DFT results

Calculations on the reaction Ru(EtCp)(dmpd)* → Ru(dmpd)* + (EtCp)* on Ru(10-15) precovered with 11.8 H per nm² (1.69 nm² cell, dmpd: 2,4-dimethylpentadienyl) with harmonic transition-state theory on rev-vdW-DF2 (remark: this method missed its lab check on clean surfaces' barriers; the barrier may be far too high, as the path may not begin at the reactant's lowest pose; DFT didn't follow the whole path; may be too fast, as any rise to the separated fragments isn't counted) yield a log10 of the forward rate constant in s⁻¹ (200 °C) of -4.2, a log10 of the forward rate constant in s⁻¹ (300 °C) of -1.2, a log10 of the forward rate constant in s⁻¹ (400 °C) of 1.0 and a log10 of the reaction probability per collision from the gas (300 °C, if the layer doesn't block it) of 0.0.
With harmonic transition-state theory on rev-vdW-DF2, we obtain for the reaction Ni(tmeda)(CH3)Cl* → Ni(tmeda)Cl* + CH3* on Ni(111) (tmeda: tetramethylethylenediamine) (remark: this method missed its lab check on barriers; the barrier may be far too high, as the path may not begin at the reactant's lowest pose; the saddle is mainly another motion than the bond's breaking; further bonds break past the saddle) a log10 of the forward rate constant in s⁻¹ (200 °C) of 5.2, a log10 of the forward rate constant in s⁻¹ (300 °C) of 6.5, a log10 of the forward rate constant in s⁻¹ (400 °C) of 7.4 and a log10 of the backward rate constant in s⁻¹ (300 °C, per site at unit coverages) of -2.0.
With harmonic transition-state theory on rev-vdW-DF2, we obtain for the breakup of the adsorbed rhodium complex Rh(cyclo[CCHCHCHCH])(C₂H₄)₂ into surface-bound Rh(C₂H₄)₂ and cyclo[CCHCHCHCH] fragments on RhAl(110) terminated by aluminum and rhodium (remark: this method missed its lab check on barriers; an adsorbate's ring lies on the surface, and has nearly left its metal) a log10 of the forward rate constant in s⁻¹ (200 °C) of 8.2, a log10 of the forward rate constant in s⁻¹ (300 °C) of 9.0 and a log10 of the forward rate constant in s⁻¹ (400 °C) of 9.7.
With harmonic transition-state theory on RPBE//rev-vdW-DF2, we obtain for the reaction Rh(cyclo[CCHCHCHCH])(CO)2* → Rh(CO)2* + cyclo[CCHCHCHCH]* on Rh(211) (remark: an adsorbate's ring lies on the surface, and has nearly left its metal; the saddle has no imaginary mode on a rigid slab; the barrier may be too low, as DFT didn't follow the whole path) a log10 of the forward rate constant in s⁻¹ (200 °C) of 4.3, a log10 of the forward rate constant in s⁻¹ (300 °C) of 5.8 and a log10 of the forward rate constant in s⁻¹ (400 °C) of 6.8.